{"compound": "Ga2La", "space_group": "P6/mmm", "method": "PBEsol + Boltzmann transport with electron-phonon scattering", "remark": "the same calculation in r2SCAN missed its lab check on Hall coefficients for a constant mean free path; the lattice has imaginary phonons at 295 K in one or more functionals; the phonons aren't converged", "ordinary low-field Hall coefficient RH for B ∥ a at 295 K (negative for electrons) [×10⁻¹⁰ m³/C]": 5.39, "ordinary weak-field Hall coefficient at 295 K with the field along the c axis (negative for electron-like carriers) [×10⁻¹⁰ m³/C]": 7.29, "ordinary RH at 295 K (low-field limit, directional average, negative if electron-like) [×10⁻¹⁰ m³/C]": 6.02, "lattice-scattering-limited Hall mobility at 295 K based on averages over directions [cm² V⁻¹ s⁻¹]": 11}
{"compound": "ZrRuP", "space_group": "Pnma", "system": "r2SCAN structure, axes b < a < c", "method": "HSE06 + Boltzmann transport with a constant mean free path", "remark": "the same calculation in r2SCAN missed its lab check", "ordinary low-field Hall coefficient RH for B ∥ a at 295 K (negative for electrons) [×10⁻¹⁰ m³/C]": -1.33, "ordinary RH (B ∥ b, B → 0, 295 K) [×10⁻¹⁰ m³/C]": 0.869, "ordinary weak-field Hall coefficient at 295 K with the field along the c axis (negative for electron-like carriers) [×10⁻¹⁰ m³/C]": -0.364, "ordinary RH at 295 K (low-field limit, directional average, negative if electron-like) [×10⁻¹⁰ m³/C]": -0.275}
{"compound": "BiY2O2", "space_group": "I4/mmm", "system": "crystal structure from r2SCAN", "method": "HSE06 + Boltzmann transport with a constant mean free path", "remark": "the same calculation in r2SCAN missed its lab check; may not be converged; so anisotropic that a polycrystal's value can lie far from the mean; numerically unsure, as it hardly conducts in one direction", "ordinary low-field Hall coefficient RH for B ∥ a at 295 K (negative for electrons) [×10⁻¹⁰ m³/C]": -4.91, "ordinary weak-field Hall coefficient at 295 K with the field along the c axis (negative for electron-like carriers) [×10⁻¹⁰ m³/C]": 0.009, "ordinary RH at 295 K (low-field limit, directional average, negative if electron-like) [×10⁻¹⁰ m³/C]": -3.27}
{"compound": "BaRh2Si2", "space_group": "P21/c", "system": "r2SCAN structure, axes b < c < a", "method": "HSE06 + Boltzmann transport with a constant mean free path", "remark": "the same calculation in r2SCAN missed its lab check; the mean Hall coefficient's sign depends on the scattering that is assumed; so anisotropic that a polycrystal's value can lie far from the mean", "ordinary RH at 295 K (low-field limit, directional average, negative if electron-like) [×10⁻¹⁰ m³/C]": 0.692}
{"compound": "ψ-In2Au3", "system": "crystal structure from r2SCAN", "method": "LAK + Boltzmann transport with a constant mean free path", "remark": "the same calculation in r2SCAN missed its lab check; the lattice has imaginary phonons at 295 K in one or more functionals", "ordinary low-field Hall coefficient RH for B ∥ a at 295 K (negative for electrons) [×10⁻¹⁰ m³/C]": 0.678, "ordinary weak-field Hall coefficient at 295 K with the field along the c axis (negative for electron-like carriers) [×10⁻¹⁰ m³/C]": 0.685, "ordinary RH at 295 K (low-field limit, directional average, negative if electron-like) [×10⁻¹⁰ m³/C]": 0.681}
{"compound": "Ba", "space_group": "Cmcm", "system": "r2SCAN structure, axes a < c < b", "method": "HSE06 + Boltzmann transport with a constant mean free path", "remark": "the same calculation in r2SCAN missed its lab check; the structure isn't fully relaxed; the lattice has imaginary phonons at 295 K in one or more functionals", "ordinary low-field Hall coefficient RH for B ∥ a at 295 K (negative for electrons) [×10⁻¹⁰ m³/C]": 4.92, "ordinary RH (B ∥ b, B → 0, 295 K) [×10⁻¹⁰ m³/C]": 10.0, "ordinary weak-field Hall coefficient at 295 K with the field along the c axis (negative for electron-like carriers) [×10⁻¹⁰ m³/C]": 32.4, "ordinary RH at 295 K (low-field limit, directional average, negative if electron-like) [×10⁻¹⁰ m³/C]": 15.8}
{"compound": "β-Pd3Mg", "space_group": "Pm-3m", "method": "r2SCAN + Boltzmann transport with electron-phonon scattering", "remark": "this method missed its lab check on Hall coefficients for a constant mean free path", "ordinary Hall coefficient R0 in the weak-field limit at 295 K (negative for electron-like carriers) [×10⁻¹⁰ m³/C]": -1.54, "Hall mobility limited by electron-phonon scattering at T = 295 K [cm² V⁻¹ s⁻¹]": 19}
{"compound": "Zr2Ni2Sn", "space_group": "P4/mbm", "system": "r2SCAN structure", "method": "PBEsol + Boltzmann transport with a constant mean free path", "remark": "the same calculation in r2SCAN missed its lab check; the mean Hall coefficient's sign depends on the scattering that is assumed; so anisotropic that a polycrystal's value can lie far from the mean", "ordinary low-field Hall coefficient RH for B ∥ a at 295 K (negative for electrons) [×10⁻¹⁰ m³/C]": 0.657, "ordinary weak-field Hall coefficient at 295 K with the field along the c axis (negative for electron-like carriers) [×10⁻¹⁰ m³/C]": 3.44, "ordinary RH at 295 K (low-field limit, directional average, negative if electron-like) [×10⁻¹⁰ m³/C]": 1.58}
{"compound": "Li2Sb", "space_group": "P-62c", "system": "crystal structure from r2SCAN", "method": "r2SCAN + SOC + Boltzmann transport with a constant mean free path", "remark": "the same calculation in r2SCAN missed its lab check; a component's sign depends on the scattering that is assumed; may not be converged; so anisotropic that a polycrystal's value can lie far from the mean", "ordinary low-field Hall coefficient RH for B ∥ a at 295 K (negative for electrons) [×10⁻¹⁰ m³/C]": 20.9, "ordinary weak-field Hall coefficient at 295 K with the field along the c axis (negative for electron-like carriers) [×10⁻¹⁰ m³/C]": 177, "ordinary RH at 295 K (low-field limit, directional average, negative if electron-like) [×10⁻¹⁰ m³/C]": 73.0}
{"compound": "θ-Ga2Cu", "space_group": "P4/mmm", "system": "crystal structure from r2SCAN", "method": "PBEsol + Boltzmann transport with a constant relaxation time", "remark": "the same calculation in r2SCAN missed its lab check on Hall coefficients for a constant mean free path; a component's sign depends on the scattering that is assumed", "ordinary low-field Hall coefficient RH for B ∥ a at 295 K (negative for electrons) [×10⁻¹⁰ m³/C]": -0.352, "ordinary weak-field Hall coefficient at 295 K with the field along the c axis (negative for electron-like carriers) [×10⁻¹⁰ m³/C]": 0.050, "ordinary RH at 295 K (low-field limit, directional average, negative if electron-like) [×10⁻¹⁰ m³/C]": -0.218}
{"compound": "β-AgMgSb", "system": "crystal structure from r2SCAN", "method": "r2SCAN + Boltzmann transport with a constant relaxation time", "remark": "this method missed its lab check on Hall coefficients for a constant mean free path", "ordinary low-field Hall coefficient RH for B ∥ a at 295 K (negative for electrons) [×10⁻¹⁰ m³/C]": 16.0, "ordinary weak-field Hall coefficient at 295 K with the field along the c axis (negative for electron-like carriers) [×10⁻¹⁰ m³/C]": 4.11, "ordinary RH at 295 K (low-field limit, directional average, negative if electron-like) [×10⁻¹⁰ m³/C]": 12.0}
{"compound": "Al2Nb3N", "space_group": "P4132", "system": "crystal structure from r2SCAN", "method": "LAK + Boltzmann transport with a constant mean free path", "remark": "the same calculation in r2SCAN missed its lab check", "ordinary Hall coefficient R0 in the weak-field limit at 295 K (negative for electron-like carriers) [×10⁻¹⁰ m³/C]": 16.0}
{"compound": "Ni2Lu Laves phase", "system": "crystal structure from r2SCAN", "method": "r2SCAN + SOC + Boltzmann transport with a constant relaxation time", "remark": "the same calculation in r2SCAN missed its lab check on Hall coefficients for a constant mean free path", "ordinary Hall coefficient R0 in the weak-field limit at 295 K (negative for electron-like carriers) [×10⁻¹⁰ m³/C]": 2.94}
{"compound": "A15 V3Sb", "system": "crystal structure from r2SCAN", "method": "r2SCAN + SOC + Boltzmann transport with a constant relaxation time", "remark": "the same calculation in r2SCAN missed its lab check on Hall coefficients for a constant mean free path", "ordinary Hall coefficient R0 in the weak-field limit at 295 K (negative for electron-like carriers) [×10⁻¹⁰ m³/C]": 5.30}
{"compound": "IrScGe", "space_group": "Pnma", "system": "r²SCAN meta-GGA geometry, axes labelled c, a, b from longest to shortest", "method": "PBEsol + Boltzmann transport with a constant mean free path", "remark": "the same calculation in r2SCAN missed its lab check; the mean Hall coefficient's sign depends on the scattering that is assumed", "ordinary low-field Hall coefficient RH for B ∥ a at 295 K (negative for electrons) [×10⁻¹⁰ m³/C]": 12.0, "ordinary RH (B ∥ b, B → 0, 295 K) [×10⁻¹⁰ m³/C]": 2.48, "ordinary weak-field Hall coefficient at 295 K with the field along the c axis (negative for electron-like carriers) [×10⁻¹⁰ m³/C]": -19.9, "ordinary RH at 295 K (low-field limit, directional average, negative if electron-like) [×10⁻¹⁰ m³/C]": -1.82}
{"compound": "La2Rh2In", "space_group": "P4/mbm", "system": "r2SCAN structure", "method": "HSE06 + Boltzmann transport with a constant mean free path", "remark": "the same calculation in r2SCAN missed its lab check", "ordinary low-field Hall coefficient RH for B ∥ a at 295 K (negative for electrons) [×10⁻¹⁰ m³/C]": -2.00, "ordinary weak-field Hall coefficient at 295 K with the field along the c axis (negative for electron-like carriers) [×10⁻¹⁰ m³/C]": -4.55, "ordinary RH at 295 K (low-field limit, directional average, negative if electron-like) [×10⁻¹⁰ m³/C]": -2.85}